Computed values

Within DFT (PBEsol), Pd on Cu's site at the 1/2⟨110⟩ 60° dislocation in Cu [Fm-3m] (Burgers vector 1/2⟨110⟩, line along ⟨110⟩, glide plane (111), one defect per 7.6 Å of line) is found to have a shortest interatomic distance to Pd at the core of 2.5 Å, a Löwdin charge on Pd at the dislocation core of -0.20 e, a distance r from the core center, most stable site of 3.5 Å and an excess Voronoi cell volume at its preferred segregation site in the solute-free core of 5.9 %.
Pd_Ir at the 60° 1/2⟨110⟩ dislocation in cubic Ir [Fm-3m] (Burgers vector b = 1/2⟨110⟩, ξ = ⟨110⟩, glide on (111), linear defect density of 1 per 8.1 Å) was studied in DFT (PBEsol), where its shortest interatomic distance to Pd at the core equals 2.64 Å, its Löwdin charge on Pd at the dislocation core equals 0.21 e, its distance r from the core center, most stable site equals 4.2 Å and its excess Voronoi cell volume at its preferred segregation site in the solute-free core equals 8.2 %.